Calculated properties

crystal; symmetry; system; functional; net spin moment [Bohr magnetons per atom]
(110)-oriented VGeO4 surface; I4_1md; 4.4-Å-thick slab; LDA+U; 0.17
(10-10)-oriented UCuGa surface; P6_3/mmc; 7.9-Å-thick slab; DFT-LDA; 0.68